DFT results

1. orthorhombic barium germanate: HSE06 calculated E_gap 5.5 eV
2. TiV₃Ru₄ (space group P4/mmm): HSE06 calculated E_gap 0.0 eV